First-principles data

Q: What does scalar-relativistic r²SCAN give for the He + Sr system (two neutral atoms in free space) (lowest-lying state found, unrestricted orbitals)?
A: The expectation value of the S² operator with the atoms 2.2 Å apart is 0.00, the expectation value of the S² operator with the atoms 2.4 Å apart is 0.00, the expectation value of the S² operator with the atoms 2.6 Å apart is 0.00, the expectation value of the S² operator with the atoms 2.8 Å apart is 0.00, the expectation value of the S² operator with the atoms 3 Å apart is 0.00 and the expectation value of the S² operator with the atoms 3.25 Å apart is 0.00.